Simulation summary

[GGA-PBEsol] orthorhombic AgAu2Sn (Cmc2_1): calculated VBM–CBM gap = 0.00 eV
[HSE] hexagonal La2Ni2GeSi (P-6m2), (11-20) facet, 4.1 Å film: calculated VBM–CBM gap = 0.00 eV